First-principles data

With PBEsol on HSE06 geometries, we obtain for a rhenium substitutional on silicon (Re_Si) in β-silicon nitride (charge +2, spin 1/2, about Cs symmetry, nucleus: N with 2 Si at 1.78 to 1.80 Å and 1 Re at 1.84 Å, 1.84 Å from the atom with the most spin, mean of 2 alike) an isotropic ¹⁴N hyperfine coupling a of -2.95 MHz, an axial ¹⁴N hyperfine coupling b (A∥ = a + 2b) of 1.71 MHz, a quadrupole coupling eQVzz/h of ¹⁴N of 0.60 MHz and a net spin on the atom (in its Voronoi cell) of 0.031 electrons.
Calculations on a defect pair of an oxygen substitutional on nitrogen and a hafnium substitutional on aluminum (O_N–Hf_Al) in wurtzite aluminum nitride (charge -1, spin 1/2, about Cs symmetry, nucleus: N with 4 Al at 1.88 to 1.92 Å, 3.53 Å from the atom with the most spin, mean of 2 alike) with hybrid DFT (HSE06) yield an isotropic ¹⁴N hyperfine coupling a of 14.3 MHz, an axial ¹⁴N hyperfine coupling b (A∥ = a + 2b) of 1.04 MHz, a quadrupole coupling eQVzz/h of ¹⁴N of 0.21 MHz, a field-gradient asymmetry η of 0.32, a net spin on the atom (in its Voronoi cell) of 0.036 electrons and a net s spin on the atom (in its PAW sphere) of 0.005 electrons.
With PBEsol on HSE06 geometries, we obtain for a defect pair of a manganese substitutional on gallium and an indium substitutional on gallium (Mn_Ga–In_Ga) in wurtzite gallium nitride (charge +2, spin 1, about C1 symmetry, nucleus: N with 1 Mn at 1.82 Å and 3 Ga at 2.04 Å, 1.82 Å from the atom with the most spin, mean of 2 alike) an isotropic ¹⁴N hyperfine coupling a of -1.32 MHz, an axial ¹⁴N hyperfine coupling b (A∥ = a + 2b) of -1.28 MHz, a quadrupole coupling eQVzz/h of ¹⁴N of 0.68 MHz and a net spin on the atom (in its Voronoi cell) of 0.019 electrons.
With PBEsol on HSE06 geometries, we obtain for a copper-for-boron substitution in c-boron nitride (charge 0, spin 1, about C2v symmetry, nucleus: N with 4 B at 1.55 to 1.57 Å, 4.02 Å from the atom with the most spin, mean of 4 alike) an isotropic ¹⁴N hyperfine coupling a of 2.03 MHz, an axial ¹⁴N hyperfine coupling b (A∥ = a + 2b) of 0.91 MHz, a quadrupole coupling eQVzz/h of ¹⁴N of -0.14 MHz and a net spin on the atom (in its Voronoi cell) of 0.028 electrons.